First-principles data

[rev-vdW-DF2] Mo(N(CH3)2)3* → Mo(N(CH3)2)2* + N(CH3)2* on the Si-terminated Mo3Si(110) surface: stretched Mo-N bond length in the TS geometry (bond breaking) = 3.03 Å, rigid-slab imaginary frequency at the first-order saddle point, given as a positive number = 65 1/cm, q_ads(TS), net Bader charge = -0.87 e, zero-point energy contribution to the forward activation barrier = -0.02 eV
[HSE06-D3//r2SCAN+rVV10] AlMe3 adsorbed on amorphous SiO2 with 4.1 F per nm², coverage 0.69 per nm², intact (remark: not checked against measurements; one small patch, and a learned potential made the glass; counts from the monomer, though the vapour can be largely dimers; the surface is metastable, as it has a lower form; at best metastable, as a reacted form is lower in r2SCAN+rVV10): adsorbate binding energy E_b (more negative = stronger binding) = -0.63 eV
[transition-state theory on optB88-vdW//r2SCAN+rVV10] bare (110) face of tungsten, tetraisopropoxohafnium adsorbed, 1.48 nm² cell, gas at 10 Pa (remark: not checked against measurements): lg θ_eq for molecular adsorption at 250 °C, with no reactions considered = 0.0
[DD-PBE0 on HSE06 geometries] Si, Te-vacancy complex, charge -1, spin 1/2, about Cs symmetry, nucleus: Si with 4 Si at 2.36 to 2.41 Å, 2.41 Å from the atom with the most spin, mean of 2 alike (remark: the isotropic part lacks core polarization): isotropic part of the ²⁹Si hyperfine tensor = -37.2 MHz, ²⁹Si anisotropic hyperfine parameter b (with A∥ = a + 2b) = -5.37 MHz
[RPBE//r2SCAN+rVV10] H-saturated Si(001)-(2×1) with in-plane strain ε_xx = ε_yy = −1.5%, neutral Sb atom on Si's site, 2.29 nm² cell (remark: r2SCAN+rVV10 missed its lab check; a state is metallic, and so sensitive to the k-mesh): segregation energy from the ninth atomic layer to the sixth atomic layer (negative if favourable) = -0.02 eV, segregation energy from the ninth atomic layer to the top atomic layer, with that site's H gone to the gas as ½ H2 (negative if favourable) = -1.37 eV
[r2SCAN] wurtzite GaN co-doped with Ca (25% of cation sites) and Ge (25% of cation sites), stress-free, one quasi-random Ga24Ca12Ge12N48 cell (remark: not checked against measurements): lattice constant a = 3.331 Å, cell parameter c = 5.291 Å
[r2SCAN] wurtzite GaN (P63mc), O on N's site next to a vacancy of Ga, charge -2, Cs symmetry: ⟨d(O–Ga)⟩ over 3 Ga neighbors of the defect O = 1.903 Å, total spin magnetic moment = 0 Bohr magnetons
[PBEsol on HSE06 geometries] hafnon (HfSiO4), Si-site P, charge 0, spin 1/2, about C2 symmetry, nucleus: P with 4 O at 1.60 to 1.68 Å, part of the defect and with the most spin (remark: this charge is never the stable one): spin density integrated over the atom's Voronoi cell = 0.441 electrons
[r2SCAN] wurtzite AlN co-doped with Mg (25% of cation sites) and Hf (25% of cation sites), stress-free, one quasi-random Al24Mg12Hf12N48 cell, single domain (remark: the same calculation in r2SCAN+rVV10 missed its lab check): clamped-film piezoelectric coefficient d33,f along c = 19.47 pm/V
[r2SCAN+rVV10 on r2SCAN geometries] fluorinated α-Al2O3(1-102), with 8.2 terminal F and 8.2 bridging F per nm², recoil ejection of AlF from the surface, kick along the outward normal to the group AlF as a whole with ligands that it shared with its neighbours, which has 5 Al-O and 2 F-Al bonds to the surface and whose Al lies 3.19 Å below the highest atom, 1.22 nm² cell at 0 K (remark: not checked against measurements): ΔE for removal of neutral AlF to infinity (all atoms frozen) = 15.21 eV
[r2SCAN+rVV10] 180° wall between polar domains on the (21-30) plane of wurtzite ZnO, an IDB* with a kink every 2½ cells, whose step moves those kinks, at -1% biaxial strain across the polar axis (remark: not checked against measurements): domain-wall energy = 224 mJ/m², E_a for one-step motion of the whole domain wall, per unit area = 102.2 mJ/m², zero-barrier field for rigid domain-wall motion at 0 K = 19 MV/cm, polarization change across the domain wall = 179.4 μC/cm²
[r2SCAN] TaN (P-6m2), WC-type structure, in tension along [10-10], other stresses relaxed: strain energy at 15% tensile strain = 357.7 meV per atom, strain energy at 17.5% tensile strain = 461.7 meV per atom, strain energy at 20% tensile strain = 569.3 meV per atom, strain energy at 22.5% tensile strain = 676.1 meV per atom
[HSE06-D3(BJ)//r2SCAN+rVV10] bare anatase TiO2(101), ligand transfer O* + NbF5 → O-NbF4* + F*, which hands F to a top Ti atom (originally bonded to 5 O), 1.55 nm² cell (remark: not checked against measurements): adsorption energy before reaction (negative if bound) = -2.04 eV, reaction energy from the separated reactants to the product = -1.88 eV, energy of reaction at the most stable site found, referenced to the separated reactants = -2.02 eV
[ωB97M-V/SMD//B3LYP-D4] the aqueous cleavage of the Si-N bond of Si(NH2)2(OH)-NHSiH3 (a cluster model of silicon nitride) by F⁻, 3 further explicit waters, etchant at 1 mol/L, associative path (remark: this method missed its lab check): electronic energy of the reactant complex relative to the isolated reactants = -50.9 kJ/mol, electronic energy of the first saddle point (Si–F bond formation) measured from the separated reactants = -22.5 kJ/mol, electronic energy of the first intermediate (adduct) relative to the separated reactants = -50.8 kJ/mol, ΔE(TS2, H transfer) relative to separated reactants = -6.4 kJ/mol, ΔE_el(separated reactants → adduct IM2) = -18.4 kJ/mol, E_el(TS3, Si–N breaking and H transfer) − E_el(separated reactants) = -7.6 kJ/mol
[RPBE//rev-vdW-DF2] SiClN(CH3)2* → N(CH3)2* + SiCl* on Si-terminated TaSi2(10-12): forward barrier E_a,fwd, referenced to the adsorbed reactant = 0.30 eV
[LAK + Boltzmann transport with a constant mean free path] Ir2Lu3Ge3 (Cmcm), r2SCAN structure, axes a < b < c (remark: the same calculation in r2SCAN missed its lab check; the mean Hall coefficient's sign depends on the scattering that is assumed; so anisotropic that a polycrystal's value can lie far from the mean): ordinary R_H (B ∥ a, B → 0, 295 K) = -7.91 ×10⁻¹⁰ m³/C, ordinary Hall coefficient R_0 at 295 K in a weak field parallel to b (negative for electron-like carriers) = 0.914 ×10⁻¹⁰ m³/C, ordinary weak-field Hall coefficient at 295 K with the field along the c axis (negative for electron-like carriers) = 2.19 ×10⁻¹⁰ m³/C, orientation-averaged normal Hall coefficient at 295 K (low field, negative for n-type conduction) = -1.60 ×10⁻¹⁰ m³/C
[one-shot HSE06 on r2SCAN+rVV10 orbitals and geometries] substrate-free HfO2 film 6 cation layers thick, cut parallel to the (110) plane of the tetragonal P42/nmc crystal, indexed on a 3.6 × 3.6 × 5.2 Å cell, with 1 × (3 O replaced by 2 N) on each face per 26 Å² cell (remark: not checked against measurements; it may have no barrier to the lower form; only metastable; the k-mesh can miss a band edge): χ (bulk CBM, two-surface average) = 2.87 eV
[DD-r2SCAN] β-Ga2O3 (C2/m), oxygen divacancy, on the O site with 3 Ga neighbours at a mean 1.91 Å and the O site with 3 Ga neighbours at a mean 1.87 Å, net spin 0 μB at charge +2 and 1 μB at charge +1 (remark: one charge is never the lowest (negative U); the host also self-traps holes; from an extrapolated curve; such barriers missed their lab check, and real ones can be far lower): Marcus-theory energy barrier to hole capture, initial charge +1 = 1.57 eV
[TASK on r2SCAN geometries] Bi-doped Si (Fd-3m, 9.2×10²⁰ cm⁻³, 1.85 at.% substitutional Bi), periodic array of neutral dopants, at the undoped r2SCAN lattice, no spin-orbit coupling (remark: the same calculation in HSE06 missed its lab check): computed Δ(E_C − E_V) of the pristine host with the same density n of jellium-compensated electrons = -0.021 eV, electron optical effective mass (undoped host, same electron concentration, jellium background) = 0.352 m_e, unscreened plasma energy ħω_p of the undoped host at the same electron density in jellium = 1.90 eV
[r2SCAN+rVV10] threefold-coordinated Ga atom with one dangling bond and three N neighbours, near the interface between Al2O3 and Al0.25Ga0.75N(0001), 0.9 Å into the Al0.25Ga0.75N from interface 1, the Ga face, (0001), of Al0.25Ga0.75N against Al2O3, total charge 0, reaction: Ga• + H2O → Ga-OH + H (remark: one path at one site in one model; the released atom ends up bonded, not free; not checked against measurements): backward barrier = 0.49 eV
[r2SCAN ΔSCF on r2SCAN+rVV10 geometries] clean AlN(10-10) slab, C atom (bonded to H, O and 2 C) of intact adsorbed iPrOH, coverage 1.08 per nm² (remark: its lab check passed, but had no case like this; at best metastable, as a reacted form is lower): C 1s XPS binding energy referred to the vacuum level of the surface before adsorption and calibrated to a single measured peak = 292.29 eV
[ωB97M-V without VV10//ωB97X-D3(BJ)] gaseous V(NEtMe)2, name: bis(ethylmethylamido)vanadium: net dipole moment = 0.04 D
[RPBE] coherently strained Cu on Ir(111) (remark: the same calculation in r2SCAN+rVV10 missed its lab check on wetting): ΔE per atom for adding monolayer 1 from unstrained bulk metal (< 0 for wetting) = -0.20 eV, energy change per atom on transferring metal from its unstrained bulk to monolayer 2 = -0.03 eV, energy change per atom on transferring metal from its unstrained bulk to monolayer 3 = 0.03 eV, areal energy cost of depositing the first monolayer from the bulk metal (negative if favorable) = -0.49 J/m2, adsorption energy per atom of the first monolayer, free-atom reference (positive = exothermic) = 3.24 eV, first-monolayer subsurface energy relative to the surface overlayer, per atom (negative if burial is favoured) = 0.34 eV
[RPBE//rev-vdW-DF2] SiN(a) → N(a) + Si(a) dissociation step on the Al/Ir-terminated IrAl(110) facet: forward barrier E_a,fwd, referenced to the adsorbed reactant = 0.75 eV